DFT results

B4 Ir1 W4 [C2/m, monoclinic] by r2SCAN meta-GGA => volume 10.9 Å³/atom